[r²SCAN+SOC] Ba2S5ScY (space group Cmc21, orthorhombic), positive charge carriers (holes): Seebeck coefficient at 300 K and a carrier concentration of 1e+18 cm⁻³ = 482 uV/K, Seebeck coefficient at 300 K and a carrier concentration of 1e+19 cm⁻³ = 286 uV/K, Seebeck coefficient at 300 K and a carrier concentration of 1e+20 cm⁻³ = 115 uV/K, Seebeck coefficient at 300 K and a carrier concentration of 1e+21 cm⁻³ = 46 uV/K